{"compound": "sinoite (disilicon dinitride oxide)", "system": "Co_i defect", "method": "G0W0 from r2SCAN + r2SCAN relaxation energies", "remark": "a lower state may be missing; less sure for a partly filled d or f shell; a charge may not be stable; the host's gap may be too narrow; a doubtful quasiparticle; not converged with the cell's size; not checked against measurements", "(0/−) charge transition level above the VBM [eV]": 5.18}
{"compound": "Si(111) surface with each topmost Si atom capped by a single CH3", "system": "etch step (*Si)3Si(CH3) + HF(g) + H2O(g) → (*Si)2SiF(CH3) + *SiH + H2O(g) (HF breaking the Si-Si back bond, with H2O as the proton's relay), periodic slab with a lateral area of 1.15 nm²", "method": "transition-state theory on RPBE//r2SCAN+rVV10", "remark": "r2SCAN+rVV10 missed its lab check on barriers", "log10 k (k in s⁻¹, reaction from the adsorbed state, 25 °C)": -56.2, "log10 k (k in s⁻¹, reaction from the adsorbed state, 250 °C)": -28.1}
{"compound": "α-quartz SiO2", "space_group": "P3221", "system": "C on Si's site, net spin 1 μB at charge +1 and 0 μB at charge 0", "method": "HSE06", "remark": "such values missed their lab check", "energy released on relaxing charge state 0 from the equilibrium geometry of charge state +1 to its own [eV]": 2.92}
{"compound": "monoclinic hafnium oxide", "system": "Au_Hf defect, charge +1, atom: O with 1 Au at 1.98 Å and 2 Hf at 2.10 to 2.13 Å, 2.0 Å from the defect", "method": "r2SCAN", "ground-state Bader charge of O [e]": -1.02, "defect-induced change in the Bader charge on oxygen [e]": 0.27}
{"compound": "substrate-free Hf0.5Zr0.5O2 film 5 cation layers thick, cut parallel to the (111) plane of the monoclinic P21/c crystal", "system": "Hf planes alternating with Zr planes, H2O coverage: 2 per 49 Å² cell on each face", "method": "r2SCAN+rVV10", "remark": "not checked against measurements; sensitive to the arrangement of H", "mean d(cation–OH) for OH bonded to 1 cation on the face with lower E_vac [Å]": 2.08, "⟨q_Bader⟩ for OH coordinated by 1 cation on the lower-E_vac surface [e]": -0.68, "mean length of the bonds from μ_2-OH to cations on the lower-vacuum-level face [Å]": 2.12, "avg. Bader charge of 2-fold cation-coordinated OH on the slab face with lower E_vac [e]": -0.67, "mean d(cation–H2O) for H2O bonded to 1 cation on the face with lower E_vac [Å]": 2.20, "⟨q_Bader⟩ for H2O coordinated by 1 cation on the lower-E_vac surface [e]": 0.00}
{"compound": "barium-doped Hf0.5Zr0.5O2 in the polar Pca2_1 phase, Ba on 3.12% of cation sites with compensating V_O on 1.56% of O sites", "system": "film orientation (111), biaxial strain -3%, alloy model: one Zr16Hf15BaO63 SQS, domain state: single, tensor axes: 1 = long axis, 3 = P direction from the fluorite reference", "method": "r2SCAN", "remark": "not checked against measurements", "e33 [C/m2]": -2.29, "e31 [C/m2]": -1.36, "e32 [C/m2]": -2.24, "e15 [C/m2]": -0.17, "e24 [C/m2]": 0.74}
{"compound": "Cl-terminated Si0.5Ge0.5(100)-(2×1) (one Cl per dimer atom)", "system": "SiHCl3 adsorbed, lateral cell area: 1.22 nm²", "method": "ωB97M-V//r2SCAN+rVV10", "remark": "not checked against measurements; one random arrangement of the alloy", "molecular adsorption energy (negative if bound) [eV]": -0.32}
{"compound": "clean (100) surface of TiN", "system": "reaction SiMe2(nBu)(NMe2) → SiMe2(nBu)* + NMe2* (SiMe2(nBu)(NMe2) = butyl(dimethylamino)dimethylsilane), lateral cell area: 1.16 nm²", "method": "rev-vdW-DF2//r2SCAN+rVV10", "remark": "not checked against measurements", "reaction energy before product desorption, relative to the separated reactants, with the surface annealed [eV]": -0.29}
{"compound": "F-covered amorphous Al2O3 (7.2 F atoms/nm²)", "system": "top Al atom (originally bonded to 2 O and 2 F) carrying 1 Me2amd (the surface has 1 F fewer; Me2amd = N,N'-dimethylacetamidinate), lateral cell area of 1.11 nm²", "method": "r2SCAN+rVV10", "remark": "one patch of a glass that a learned potential made; the surface is metastable, as it has a lower form", "Bader charge on Al [e]": 2.58, "combined Bader charge of the ligands [e]": -0.79, "Δz(Al), outward positive [Å]": 0.55, "length of the shortest bond between Al and a surface atom [Å]": 1.77, "number of bonds still linking the Al atom to the surface": 2}
{"compound": "gas-phase dissociative electron attachment e⁻ + In(allyl)3 → In(allyl)2⁻ + allyl", "method": "PBE0-D3(BJ)//ωB97X-D3(BJ)", "remark": "not checked against measurements", "thermochemical onset at 0 K [eV]": -0.05}
{"compound": "nickel disilicide", "space_group": "Fm-3m", "system": "W_i defect", "method": "PBEsol + defect scattering theory", "remark": "not checked against measurements; the real crystal may never be dilute in its defects", "specific residual resistivity (dilute limit) [μΩ cm per at.%]": 21.1}
{"compound": "gaseous Ag(N2)", "system": "name: (dinitrogen)silver", "method": "binary-encounter-Bethe (BEB) theory on Hartree-Fock orbitals with an ωB97M-V threshold", "remark": "not checked against measurements; Hartree-Fock's electronic state may differ from DFT's", "total cross section for ionization by electron impact at 50 eV [Å²]": 7.28, "total cross section for ionization by electron impact at 70 eV [Å²]": 7.78, "total cross section for ionization by electron impact at 100 eV [Å²]": 7.76, "total cross section for ionization by electron impact at 200 eV [Å²]": 6.57, "total cross section for ionization by electron impact at 500 eV [Å²]": 4.13, "total cross section for ionization by electron impact at 1000 eV [Å²]": 2.58}
{"compound": "the reaction SiCl2OH* → SiCl2* + OH* on Si-terminated Mo3Si(110)", "method": "harmonic transition-state theory on RPBE//rev-vdW-DF2", "lg(k_fwd/s⁻¹) at 200 °C": 5.7, "lg(k_fwd/s⁻¹) at 300 °C": 6.9, "lg(k_fwd/s⁻¹) at 400 °C": 7.7, "log10 of the reverse rate constant in s⁻¹ at 300 °C, per site at unit coverages": 9.0}
{"compound": "•Si≡Si_3 centre near the interface of Si(001)/SiO2/HfO2", "system": "0.6 Å into the Si from interface 4, the lower (001) face of Si against SiO2, total charge 0, reaction: Si-H + H2O → Si-OH + H2", "method": "r2SCAN", "remark": "one path at one site in one model; an end point may not be fully relaxed; the products have a lower arrangement; not checked against measurements", "E_final − [E(isolated neutral passivated site) + E(H2O, gas)] [eV]": 0.07}
{"compound": "elementary step CH2NH* + * → CH2N* + H* on Rh(111)", "method": "r2SCAN+rVV10//rev-vdW-DF2", "remark": "the same calculation in rev-vdW-DF2 missed its lab check; the slab's lower magnetic state isn't used", "reaction barrier measured from the adsorbed reactant [eV]": 1.00, "transition-state energy referenced to the vapour-phase reactant [eV]": -0.95}
{"compound": "reaction Ru(EtCp)2(g) + Al(C2H5)3(g) → RuAl(s) + 2 cyclo[C(CHCH3)CHCHCHCH](g) + 3/2 C2H4(g) + 3/2 C2H6(g) + H2(g)", "method": "ωB97M-V with measured sublimation enthalpies and rev-vdW-DF2's formation energy of the solid", "remark": "this method missed its lab check", "ΔH_298K for the reaction [eV]": 1.59}
{"compound": "amorphous InGaZnO4 generated with a cooling rate of 270 K/ps", "system": "O atom (bonded to 1 In, 1 Ga and 1 Zn; 3.38 Å from the defect) at an O vacancy (charge 0; the missing O was bonded to 2 In, 1 Ga and 1 Zn; nearest metals Ga at 1.5 Å, Zn at 2.2 Å, In at 2.3 Å, In at 2.8 Å and Ga at 3.3 Å)", "method": "LAK on r2SCAN geometries", "remark": "such values missed their lab check; a learned potential made the glass", "¹⁷O quadrupole coupling C_Q (eQV_zz/h) [MHz]": 4.83}
{"compound": "unimolecular decomposition of MoCl(NH2)(g) to Mo(NH2)(g) and Cl(g)", "method": "r2SCAN-D4//ωB97X-D3(BJ)", "remark": "not checked against measurements; a structure keeps a stray imaginary mode", "bond dissociation energy at 0 K [eV]": 4.46}
{"compound": "NH2/H-terminated AlN(10-10) (one NH2 on each surface Al, one H on each surface N)", "system": "band of the symmetric N-H stretch of weakly hydrogen-bonded NH2 bonded to Al (3 modes per cell) at the reacting site before the step N-H* + Hf(NEtMe)4 → N-Hf(NEtMe)3* + HNEtMe, lateral cell size 0.9 nm²", "method": "PBEsol", "average bond length for the stretching mode [Å]": 1.029}
{"compound": "freestanding WSe2 monolayer with adsorbed CF2", "system": "molecularly adsorbed at 0.66 per nm²", "method": "rev-vdW-DF2//r2SCAN+rVV10", "remark": "not checked against measurements", "ΔE_ads (negative means binding) [eV]": -0.16}
{"compound": "amorphous ternary oxide containing indium and gallium in a mole ratio of 1 to 5", "system": "O atom (bonded to 3 Ga; 3.16 Å from the defect) at an O vacancy holding one H (charge -1; as H on metal; the missing O was bonded to 3 Ga; nearest metals Ga at 1.6 Å, In at 1.8 Å, Ga at 2.1 Å, Ga at 3.1 Å and Ga at 3.4 Å)", "method": "r2SCAN", "remark": "not checked against measurements; a learned potential made the glass; metals trap two of the electrons, and in HSE06 such forms are almost never as stable as charge +1; without the cell's charged background, about 0.2 eV higher per unit of positive charge; with the core hole its sign may differ", "initial-state ΔBE(O 1s) vs. the O mean in the defect-free film [eV]": -0.31, "O 1s binding energy shift in the initial-state approximation, relative to the same atom without the defect [eV]": -0.45}
{"compound": "CH3C adsorbed on Al-terminated γ-TiAl(110)", "system": "simulation cell of 1.37 nm² in the surface plane", "method": "optB88-vdW//rev-vdW-DF2", "remark": "not checked against measurements", "average formation energy per adsorbate with respect to CH4 and H2 gases, 0.7 adsorbates/nm² [eV]": 1.43, "average formation energy per adsorbate with respect to CH4 and H2 gases, 2.9 adsorbates/nm² [eV]": 1.42, "average formation energy per adsorbate with respect to CH4 and H2 gases, 4.4 adsorbates/nm² [eV]": 1.57, "average formation energy per adsorbate with respect to CH4 and H2 gases, 5.8 adsorbates/nm² [eV]": 1.72, "average formation energy per adsorbate with respect to CH4 and H2 gases, 7.3 adsorbates/nm² [eV]": 1.84}
{"compound": "ZrO2 (polar orthorhombic, No. 29) doped with Y and Nb on 12.5% and 12.5% of the cation sites respectively", "system": "zero stress, one Zr24Y4Nb4O64 special quasirandom structure (SQS)", "method": "r2SCAN+rVV10", "direction-averaged clamped-strain static permittivity": 27.5, "clamped static relative permittivity along a (long axis)": 22.8, "clamped static relative permittivity along b": 29.5, "low-frequency dielectric constant along [001], the polar axis, at constant strain": 30.4}
{"compound": "platinum", "space_group": "Fm-3m", "system": "substitutional Bi solute on the Pt site at a coherent (111) twin boundary", "method": "r2SCAN", "Bader charge on Bi at the site closest to the fault plane [e]": 1.05, "d_min(Bi–X) at the site nearest the fault plane, X = any neighboring atom [Å]": 2.838, "bismuth Bader net charge away from the fault (bulk-like site) [e]": 1.07, "Bi nearest-neighbour distance far from the fault plane [Å]": 2.827, "relaxation volume at a bulk-like site far from the fault plane [Å³]": 8.3}
{"compound": "(212) twin grain boundary of β-Sn", "method": "PBEsol", "remark": "not checked against measurements; may depend on the cell's size; the boundary is a wide layer", "W_sep [J/m^2]": 0.95}
{"compound": "slab model of the orthorhombic Pca21 ZrO2 (101) surface (free-standing, 8 cation layers)", "system": "polar axis along c, under +1.5% biaxial strain, 1 OH⁻ adsorbed on the positive surface and 1 H⁺ on the negative surface per 38 Å² cell", "method": "r2SCAN+rVV10", "remark": "not checked against measurements", "average bond length of 2-fold coordinated O at the negative polar surface [Å]": 1.99, "mean Bader charge on O atoms coordinated to 2 cations on the negatively poled surface [e]": -1.25, "average bond length of 3-fold coordinated O at the negative polar surface [Å]": 2.17, "mean Bader charge on O atoms coordinated to 3 cations on the negatively poled surface [e]": -1.32, "average cation–OH bond length for 2-fold coordinated OH on the negative polar surface [Å]": 2.26, "average Bader charge of OH coordinated to 2 cations on the negatively polarized surface [e]": -0.72}
{"compound": "graphite(0001) surface", "system": "one impact of a neutral 30 eV Ar atom, incident along the normal, aimed at a point 0.1 Å from the middle of the widest gap between the top atoms, on a line that passes 1.32 Å from C at the top and 1.36 Å from C at the top, slab at 0 K", "method": "r2SCAN molecular dynamics", "remark": "one trajectory, not a mean", "kinetic energy of the retained atoms at the end of the 196 fs run [eV]": 12.29, "ΔE_pot at end of run (196 fs) [eV]": 8.01, "final energy loss to the surrounding solid through damping after 196 fs [eV]": 6.35}
{"compound": "an O vacancy in amorphous In-Ga-Zn oxide (In:Ga:Zn = 5:1:3)", "system": "mean over 3 sites with 3 In + 1 Zn around the O site, Fermi level at the conduction band minimum, against ½O2", "method": "HSE06", "remark": "a learned potential made the glass; not checked against measurements", "charged-state formation energy (q = +2) [eV]": 2.65}
{"compound": "clean GaAs(110)", "system": "reaction AsH3(g) → AsH2* + H* (dissociative adsorption; AsH2 goes to the Ga atom and H to the As atom) at two top atoms that surface each other across a trough (bare Ga and bare As), 1.35 nm² cell", "method": "r2SCAN+rVV10", "remark": "this method missed its lab check on barriers", "ΔE‡ (from the adsorbed state) [eV]": 0.44, "transition-state energy relative to the separated reactants [eV]": -0.22, "activation energy of the reverse reaction [eV]": 0.23}
{"compound": "bare (111)-oriented aluminum surface", "system": "N atom (in C6H18HfN3; bonded to 2 C and Hf, and to Al of the surface) of the adsorbed product of the step Hf(NMe2)4 → Hf(NMe2)3* + NMe2*, surface coverage 0.91 nm⁻²", "method": "RPBE ΔSCF on r2SCAN+rVV10 geometries", "remark": "its lab check passed, but had no case like this; the product may have lower forms", "EB(N 1s) (EF = 0, calibrated to one experimental line) [eV]": 399.03}
{"compound": "atomic hydrogen overlayer on the copper (111) surface", "system": "simulation cell of 0.9 nm² in the surface plane", "method": "r2SCAN+rVV10//rev-vdW-DF2", "average formation energy per adsorbate at a coverage of 1.1 nm⁻², relative to gas-phase H2 [eV]": -0.36, "average formation energy per adsorbate at a coverage of 4.4 nm⁻², relative to gas-phase H2 [eV]": -0.36, "average formation energy per adsorbate at a coverage of 6.7 nm⁻², relative to gas-phase H2 [eV]": -0.36, "average formation energy per adsorbate at a coverage of 8.9 nm⁻², relative to gas-phase H2 [eV]": -0.34, "average formation energy per adsorbate at a coverage of 11.1 nm⁻², relative to gas-phase H2 [eV]": -0.35, "average formation energy per adsorbate at a coverage of 13.3 nm⁻², relative to gas-phase H2 [eV]": -0.35}
{"compound": "gas-phase dissociative ionization e⁻ + Hf(CH2SiMe3)Cl3 → HfCl3⁺ + CH2SiMe3 + 2 e⁻", "method": "B2GP-PLYP-D3(BJ)//ωB97X-D3(BJ)", "remark": "not checked against measurements", "thermochemical onset at 0 K [eV]": 11.38}